Simulation summary

Q: What does rVV10 give for a neutral Sc-on-In antisite defect in tetragonal AlIn₂Sc₃ [P4/mmm] (24-atom host supercell, chemical potentials taken from the elemental phases) (remark: doubtful: it includes the strain energy of another functional's geometry)?
A: The formation energy is 0.63 eV.

Q: What does DFT (PBEsol) give for NaZrS2 [R-3m]?
A: The E_f is -1.58 eV/atom.

Q: What does r2SCAN meta-GGA give for tetragonal BiPd₆Ti [P4/mmm]?
A: The DOS within ~0.4 eV of EF is 0.498 states/eV per atom.

Task: estimate the TASK result for the (110) surface of Zr2Ni2GaSb [I-42d] (10.5 Å film) (remark: doubtful: so small a gap may close between the k-points).
Answer: theoretical E_gap 0.04 eV

Q: What does DFT-LDA give for a neutral Al-on-B antisite in GaAlBN3 [Cmc21] (24-atom cell, from the pure elements) (remark: doubtful: it includes the strain energy of another functional's geometry)?
A: The formation energy is -0.94 eV.

Task: estimate the r2SCAN meta-GGA result for the (101) surface of HgGa2Po4 [I-42m] (11.0 Å film).
Answer: E_vac − E_VBM 4.96 eV

Q: What does MACE-MPA-0 (machine-learned potential) give for Mn2Ir2Ni5 [C2/m]?
A: The bulk modulus B0 is 193 GPa.

Q: What does DFT (PBEsol) give for tetragonal CuAu₅Mn [P4/mmm] (remark: doubtful)?
A: The spin polarization near EF is -22.88 %.

Task: estimate the HSE06 hybrid DFT result for the (11-20) surface of Sr2NiCu3Si2 [P3m1] (4.1 Å film).
Answer: theoretical E_gap 0.00 eV

Task: estimate the PBEsol+U result for a neutral Ca interstitial in CaMn2NAs [Cmcm] (30-atom cell).
Answer: total spin magnetic moment of the cell 0.002 μB and maximum atom-resolved spin moment 4.117 μB

Task: estimate the HSE03 result for a two-dimensional crystal of orthorhombic germanium telluride [P2₁2₁2₁] (N = 2 layers).
Answer: theoretical minimum direct energy gap 1.342 eV

Q: What does DFT-LDA give for the (10-10) surface of Ba2YS3 [P-3m1] (14.4 Å film)?
A: The DOS within ~0.2 eV of EF is 0.296 states/eV per atom.

Q: What does DFT (PBEsol) give for a (100)-oriented tetragonal ReCs₃O₄ surface [I4̄2m] (d_slab = 13.4 Å)?
A: The electron affinity is 1.83 eV.

Task: estimate the HSE06 hybrid DFT result for a Co atom occupying an Al lattice site in FeSi-type AlPt (1 of 16 replaced).
Answer: substitutional energy 1.87 eV

Task: estimate the DFT (PBEsol) result for orthorhombic NiCoGe₂ [Pmn2₁].
Answer: DOS within ~0.2 eV of EF 0.369 states/eV per atom

Task: estimate the PBEsol+D3(BJ) result for the (110) surface of SrBiBS4 [C2/m] (11.2 Å film).
Answer: electron affinity 3.48 eV